{"compound": "ferroelectric orthorhombic hafnium oxide", "system": "Ti_{Hf}-H_{i}, charge -3, spin 1, about C1 symmetry, nucleus: Hf with 7 O at 2.05 to 2.22 Å, 3.46 Å from the atom with the most spin", "method": "HSE06", "remark": "hardly checked against measurements for such a metal; the electron may be partly the host's own; the isotropic part lacks core polarization", "isotropic component of the ¹⁷⁷Hf hyperfine tensor [MHz]": 4.56, "¹⁷⁷Hf anisotropic hyperfine parameter b (A∥ = a + 2b) [MHz]": -0.14}